DFT results

When a (110)-oriented Nb3Al2C surface (P4_132, No. 213) is calculated with the study of adsorption in BEEF-vdW (on RPBE's structures), the BEEF-vdW ensemble uncertainty in the H adsorption energy is 0.09 eV, the BEEF-vdW ensemble uncertainty in the N adsorption energy is 0.26 eV and the BEEF-vdW error estimate for the adsorption energy of hydrogen relative to that of nitrogen is 0.28 eV.